Simulation summary

The reaction RuO4 → RuO4* (in which the surface's Si-N bond parts) at a full inhibitor layer of benzenethiol (bound by PhSH + NH2* → C6H5S* + NH3; 3.4 per nm²) on a-Si3N4 slab terminated by NH2 (4.3 nm⁻²) and NH (4.3 nm⁻²) (1.16 nm² cell, gas at 10 Pa) was studied in transition-state theory on r2SCAN+rVV10 (remark: not checked against measurements; from a constrained structure, not a true saddle; its edge-sharing tetrahedra may be unusually reactive; one patch of a glass that a learned potential made; the slab has a lower form; with estimated vibrations), where its log10 of the prefactor of the reaction from the adsorbed state in s⁻¹ (250 °C) equals 12.3 and its log10 of the rate constant of the reaction from the adsorbed state in s⁻¹ (250 °C) equals -15.7.
Within transition-state theory on r2SCAN+rVV10, the reaction CCTBA → Co2(CO)5(C6H10)* + CO* (CCTBA = dicobalt hexacarbonyl tert-butylacetylene) on Ru (0001), bare (1.01 nm² cell, gas at 10 Pa) (remark: this method missed its lab check on sticking probabilities; a lower path may exist; the adsorbed molecule has a nearly broken bond; with estimated vibrations) is found to have a log10 of the prefactor of the reaction from the adsorbed state in s⁻¹ (250 °C) of 13.7 and a log10 of the rate constant of the reaction from the adsorbed state in s⁻¹ (250 °C) of 10.0.
The reaction [S]* + Hf(OiPr)4 → OiPr* + [S]Hf(OiPr)3* (Hf(OiPr)4 = tetraisopropoxohafnium) at a full inhibitor layer of butanethiol (bound by BuSH → C4H9* + S* + ½ H2; 2.7 per nm²) on W (110), bare (1.48 nm² cell, gas at 10 Pa) was studied in transition-state theory on r2SCAN+rVV10 (remark: not checked against measurements; an unconfirmed saddle; with estimated vibrations), where its log10 of the prefactor of the reaction from the adsorbed state in s⁻¹ (250 °C) equals 10.3 and its log10 of the rate constant of the reaction from the adsorbed state in s⁻¹ (250 °C) equals 0.2.
Within transition-state theory on r2SCAN+rVV10, the reaction Ru(PhEt)(Et-chd) → Ru(PhEt)* + Et-chd (Ru(PhEt)(Et-chd) = (1-ethyl-1,4-cyclohexadiene)(ethylbenzene)ruthenium) at a full inhibitor layer of trimethoxy(propyl)silane (bound by Si(nPr)(OMe)3 + H* → SiC5H13O2* + CH4O; 2.8 per nm²) on OH-terminated amorphous SiO2 (4.1 OH nm⁻²) (1.45 nm² cell, gas at 10 Pa) (remark: not checked against measurements; crowded by its periodic images; from a constrained structure, not a true saddle; one patch of a glass that a learned potential made; the slab has a lower form; with estimated vibrations) is found to have a log10 of the prefactor of the reaction from the adsorbed state in s⁻¹ (250 °C) of 13.1 and a log10 of the rate constant of the reaction from the adsorbed state in s⁻¹ (250 °C) of -43.7.
The reaction HfCl4 → HfCl3* + Cl* at a full inhibitor layer of butylphosphonic acid (bound by BuPO3H2 → PC4H10O3* + ½ H2; 5.6 per nm²) on pristine TiN(100) (1.78 nm² cell, gas at 10 Pa) was studied in transition-state theory on r2SCAN+rVV10 (remark: not checked against measurements; from a constrained structure, not a true saddle; its electronic state is in doubt; with estimated vibrations), where its log10 of the prefactor of the reaction from the adsorbed state in s⁻¹ (250 °C) equals 11.6 and its log10 of the rate constant of the reaction from the adsorbed state in s⁻¹ (250 °C) equals -61.4.
Within transition-state theory on r2SCAN+rVV10, the reaction C4H12NSi* + H2O → C4H13NOSi + H* at a full inhibitor layer of bis(dimethylamino)dimethylsilane (bound by SiMe2(NMe2)2 + H* → SiC4H12N* + C2H7N; 3.1 per nm²) on OH-terminated amorphous Ta2O5 (4.7 OH nm⁻²) (1.27 nm² cell, gas at 10 Pa) (remark: this method missed its lab check on layers' densities and losses; a higher saddle may lie on the way; one patch of a glass that a learned potential made; the slab has a lower form; with estimated vibrations) is found to have a log10 of the prefactor of the reaction from the adsorbed state in s⁻¹ (250 °C) of 11.7 and a log10 of the rate constant of the reaction from the adsorbed state in s⁻¹ (250 °C) of -3.9.
Within transition-state theory on r2SCAN+rVV10, the reaction O-[C3H9Si]* + MoO2Br2 → O-MoO2Br* + [C3H9Si]Br at a full inhibitor layer of (dimethylamino)trimethylsilane (bound by SiMe3(NMe2) + H* → SiC3H9* + C2H7N; 2.7 per nm²), less one molecule per cell, on OH-terminated amorphous Al2O3 (7.2 OH nm⁻²) (1.11 nm² cell, gas at 10 Pa) (remark: not checked against measurements; one patch of a glass that a learned potential made; the slab has a lower form; with estimated vibrations) is found to have a log10 of the prefactor of the reaction from the adsorbed state in s⁻¹ (400 °C) of 13.2 and a log10 of the rate constant of the reaction from the adsorbed state in s⁻¹ (400 °C) of 0.9.
Within transition-state theory on r2SCAN+rVV10, the reaction O-H* + Hf(NMe2)4 → O-Hf(NMe2)3* + HNMe2 (Hf(NMe2)4 = tetrakis(dimethylamido)hafnium) at a full inhibitor layer of CF3COOH (bound by CF3COOH + OH* → C2O2F3* + H2O; 4.2 per nm²) on OH-terminated amorphous HfO2 (6.7 OH nm⁻²) (1.19 nm² cell, gas at 10 Pa) (remark: not checked against measurements; a surface atom is drawn up, over an unknown barrier; from a constrained structure, not a true saddle; one patch of a glass that a learned potential made; the top may be a constrained point on the way into the layer; with estimated vibrations) is found to have a log10 of the prefactor of the reaction from the adsorbed state in s⁻¹ (250 °C) of 7.5.
The reaction SiH3(nBu) → C4H11Si* + H* (by C-H scission; SiH3(nBu) = butylsilane) on Cu (111), bare (0.88 nm² cell, gas at 10 Pa) was studied in transition-state theory on r2SCAN+rVV10 (remark: this method missed its lab check on sticking probabilities; with estimated vibrations), where its log10 of the prefactor of the reaction from the adsorbed state in s⁻¹ (250 °C) equals 12.7 and its log10 of the rate constant of the reaction from the adsorbed state in s⁻¹ (250 °C) equals 2.0.
Within transition-state theory on r2SCAN+rVV10, the reaction [C4H10N]* + MoO2Cl2 → Cl* + [C4H10N]MoO2Cl* at a full inhibitor layer of butylamine (bound by BuNH2 → C4H10N* + ½ H2; 5.9 per nm²), less one molecule per cell, on bare Mo(110) (1.54 nm² cell, gas at 10 Pa) (remark: not checked against measurements; from a constrained structure, not a true saddle; the adsorbed precursor is ionized, so this holds only at about one per cell; the top may be a constrained point on the way into the layer; with estimated vibrations) is found to have a log10 of the prefactor of the reaction from the adsorbed state in s⁻¹ (400 °C) of 12.2 and a log10 of the rate constant of the reaction from the adsorbed state in s⁻¹ (400 °C) of 7.6.